First-principles data

With DFT-PBE, we obtain for Ag2CdTl (Pmm2, No. 25) a maximum first-shell Cd–neighbour separation r_max of 3.321 Å.